Calculated properties

4H-SiC (space group P6₃mc), O–Mg complex (O_C–Mg_Si), 4H polytype, 0 charge state, Si site with 4 C neighbors at 1.88–1.89 Å and C site with 4 Si neighbors at 1.88–1.90 Å; DFT (r2SCAN) (remark: such values missed their lab check); Si 2p E_B(defective) − E_B(pristine) in the initial-state picture for an atom 4.0 Å from the defect centre -0.35 eV
β-Si₃N₄ (space group P6₃/m), Ti–Si complex (Ti_Si–Si_N), charge q = +1, host site N (CN 3, d(N–Si) = 1.73 Å); DFT (r2SCAN) (remark: such values missed their lab check; the frozen core may make Si's shifts 10 to 20% too large); Si 2p E_B(defective) − E_B(pristine) in the initial-state picture for an atom 1.2 Å from the defect centre -1.57 eV; Si 2p E_B(defective) − E_B(pristine) in the initial-state picture for an atom 2.7 Å from the defect centre 0.71 eV; Si 2p core-electron binding energy shift ΔCEBE referenced to defect-free bulk (initial-state model, mean of 2 atoms at a distance of 3.0 Å from the defect centre) -0.20 eV; Si 2p E_B(defective) − E_B(pristine) in the initial-state picture for an atom 3.1 Å from the defect centre 0.41 eV; Si 2p E_B(defective) − E_B(pristine) in the initial-state picture for an atom 3.3 Å from the defect centre 0.41 eV; Si 2p E_B(defective) − E_B(pristine) in the initial-state picture for an atom 3.5 Å from the defect centre 0.42 eV
quartz (SiO₂) (space group P3₂21), Cu–Ga complex (Cuᵢ–Ga_Si), q = 0; DFT (r2SCAN) (remark: such values missed their lab check); Si 2p E_B(defective) − E_B(pristine) in the initial-state picture for an atom 4.1 Å from the defect centre 0.55 eV
hafnon (HfSiO₄), vacancy–F complex (V_O–F_O), q = -1; DFT (r2SCAN) (remark: such values missed their lab check); Si 2p E_B(defective) − E_B(pristine) in the initial-state picture for an atom 1.6 Å from the defect centre -1.70 eV; initial-state ΔE_B(O 1s) w.r.t. perfect crystal (avg. of 2 atoms at r = 2.5 Å from defect center, lower-valued of 2 site types at this r) -0.64 eV; oxygen 1s initial-state chemical shift in binding energy, referenced to the perfect lattice and averaged over the 2 atoms in the higher-valued of 2 distinct sets lying 2.5 Å from the centre of the defect -0.20 eV; initial-state ΔE_B(O 1s), defective minus perfect crystal, for a single atom 3.1 Å from the defect centre (lower signed value of 2 site types there) -0.30 eV; initial-state O 1s core-level shift (CLS, binding-energy scale) from pristine bulk for one atom in the shell 3.1 Å from the defect center, higher in value of the shell's 2 site classes -0.08 eV; O 1s core-electron binding energy shift ΔCEBE referenced to defect-free bulk (initial-state model, mean of 2 atoms at a distance of 3.8 Å from the defect centre) -0.22 eV